compound; space group; system; method; remark; distance from the B atom to its nearest neighbour, O (charge +1) [Å]; displacement of the B atom from the lattice site (charge +1) [Å]; distance from the B atom to its nearest neighbour, O (charge -2) [Å]; displacement of the B atom from the lattice site (charge -2) [Å]
Aurivillius-phase SBT; Cmc2_1; B dopant on a Ta site; HSE06; this charge state isn't settled; 1.43; 0.99; 1.35; 1.26